monoclinic Li$_{2}$ThO$_{3}$ (C2/c) by hybrid DFT (HSE06) => calculated band gap 4.86 eV
rhombohedral LuZnPO (R$\bar{3}$m) by hybrid DFT (HSE06) => calculated band gap 1.80 eV